Simulation summary

Within r2SCAN+U, rhombohedral YMoO₃ (R-3, no. 148) is found to have a calculated minimum direct band gap of 3.79 eV and a calculated E_gap with SO coupling of 3.59 eV. Within DFT-HSE06, trigonal NaVTeO₆ (P-31c, no. 163) is found to have a calculated minimum direct band gap of 3.13 eV.